Computed values

Calculations on In2Te5 [C2/m, #12] with HSE06 with spin-orbit coupling yield a calculated VBM–CBM gap of 1.08 eV.